Computed values

demicheleite-(I) (BiIS) (Pnma, #62) / r2SCAN+rVV10 / hole mass in the heaviest direction: 1.74 mₑ / holes' distance to the next band at their edge: 0.11 eV / electrons' least distance to the next band, among the states near their edge: 0.00 eV / holes' least distance to the next band, among the states near their edge: 0.00 eV
ILuS (R-3m, #166) / r2SCAN / hole mass in the heaviest direction: 1.24 mₑ / density-of-states mass of the holes: 0.88 mₑ / holes' distance to the next band at their edge: 0.62 eV / holes' least distance to the next band, among the states near their edge: 0.56 eV
BiLiMn (P4/nmm, #129) / r2SCAN+rVV10 / hole mass in the heaviest direction: 1.07 mₑ / holes' distance to the next band at their edge: 0.05 eV / electrons' least distance to the next band, among the states near their edge: 0.00 eV / holes' least distance to the next band, among the states near their edge: 0.00 eV
Lu2Se4Sn (Fd-3m, #227) / r2SCAN+rVV10 / hole mass in the heaviest direction: 0.60 mₑ / holes' distance to the next band at their edge: 0.00 eV / electrons' least distance to the next band, among the states near their edge: 0.00 eV / holes' least distance to the next band, among the states near their edge: 0.00 eV / mean mass of the heavier carrier: 0.68 mₑ
PbCuAsO4 (P-1) / r2SCAN / hole mass in the heaviest direction: 30.08 mₑ / holes' distance to the next band at their edge: 0.58 eV / least vertical distance from the electrons' band to the next, near its edge: 1.02 eV / holes' least distance to the next band, among the states near their edge: 0.41 eV
BrH2O2Y (P2_1/m, #11) / r2SCAN / hole mass in the heaviest direction: 8.44 mₑ / holes' distance to the next band at their edge: 0.15 eV / electrons' least distance to the next band, among the states near their edge: 0.70 eV / holes' least distance to the next band, among the states near their edge: 0.08 eV / electron mass in the lightest direction within the layers in r2SCAN: 1.14 mₑ / ratio of the heaviest to the lightest electron mass within the layers in r2SCAN: 1.7
Rb2MgCdI6 (Fm-3m) / r2SCAN+rVV10 / hole mass in the heaviest direction: 1.12 mₑ / holes' distance to the next band at their edge: 0.00 eV / electrons' least distance to the next band, among the states near their edge: 3.14 eV / holes' least distance to the next band, among the states near their edge: 0.00 eV / distance from the electrons' edge to the other spin's: 0.00 eV / distance from the holes' edge to the other spin's: 0.00 eV
BInN2 (R-3m, #166) / r2SCAN / hole mass in the heaviest direction: 1.028 mₑ / holes' distance to the next band at their edge: 2.90 eV
BrIPdSe (P-1, #2) / r2SCAN+rVV10 / hole mass in the heaviest direction: 2.903 mₑ / holes' distance to the next band at their edge: 0.14 eV / greatest mass of either carrier in any direction: 2.90 mₑ / greater of the two carriers' density-of-states masses: 1.78 mₑ
S2SbTl (Cm, #8) / r2SCAN+rVV10 / hole mass in the heaviest direction: 0.25 mₑ / holes' distance to the next band at their edge: 2.24 eV / electrons' least distance to the next band, among the states near their edge: 1.21 eV / holes' least distance to the next band, among the states near their edge: 2.10 eV / greatest mass of either carrier in any direction: 0.25 mₑ
SbTeI (C2/m) / r2SCAN+rVV10 / hole mass in the heaviest direction: 1.17 mₑ / holes' distance to the next band at their edge: 0.52 eV / electrons' least distance to the next band, among the states near their edge: 0.77 eV / holes' least distance to the next band, among the states near their edge: 0.21 eV / greatest mass of either carrier in any direction: 1.25 mₑ / greater of the two carriers' density-of-states masses: 1.19 mₑ
pyrite-type MgTe2 (Pa-3) / r2SCAN+rVV10 / hole mass in the heaviest direction: 0.57 mₑ / holes' distance to the next band at their edge: 0.18 eV / electrons' least distance to the next band, among the states near their edge: 0.90 eV / holes' least distance to the next band, among the states near their edge: 0.00 eV